formula	case	functional	remark	migration barrier into a neighboring Pd vacancy [eV]
Hf-for-Pd substitution in amorphous Pd₈₀Si₂₀	mean over sites	DFT (r2SCAN)	not checked against measurements; a learned potential made the glass; sites were chosen for an easy hop of the host's atom	0.47